Computed values

the first transition state in the aqueous cleavage of the Zn-O bond of Zn(OH)(H2O)2-OIn(OH)2(H2O) (a cluster model of an oxide of In, Ga, Zn or Sn, such as IGZO or ITO) by F⁻ (3 further explicit waters, etchant at 1 mol/L, a path on which the metal first binds the new group; at this point: Zn-F forms) was studied in ωB97M-V/SMD//B3LYP-D4, where its bond order (Wiberg) of the Zn–O linkage to the departing fragment equals 0.16, its q_IAO(central Zn) equals 1.55 e, its partial charge on the leaving oxygen from intrinsic atomic orbital analysis equals -1.02 e and its Zn-F Wiberg bond order (forming bond) equals 0.05.
Within ωB97M-V/SMD//B3LYP-D4, the second intermediate in the aqueous cleavage of the Zn-O bond of Zn(OH)(H2O)2-OZn(OH)(H2O)2 (a cluster model of an oxide of In, Ga, Zn or Sn, such as IGZO or ITO) by H2PO4⁻ (3 further explicit waters, etchant at 1 mol/L, a path on which the metal first binds the new group; at this point: with the bond whole and a new group other than water on the metal) is found to have a bond order (Wiberg) of the Zn–O linkage to the departing fragment of 0.16, a q_IAO(central Zn) of 1.56 e and a partial charge on the leaving oxygen from intrinsic atomic orbital analysis of -1.15 e.